Calculated properties

According to r²SCAN0, CsCl-type TlI (No. 221) (remark: without LO-TO splitting) has an ω_max(Γ) of 24 cm^-1. As measured, TlI (Pm-3m) has a zone-centre TO phonon of 52 cm⁻¹ (CsCl type).
At the r²SCAN0 level, wurtzite BeO (P63mc) (remark: without LO-TO splitting) shows an ω_max(Γ) of 920 cm^-1. Experiment gives it a highest zone-centre phonon of 1097 cm⁻¹ (bromellite, Raman).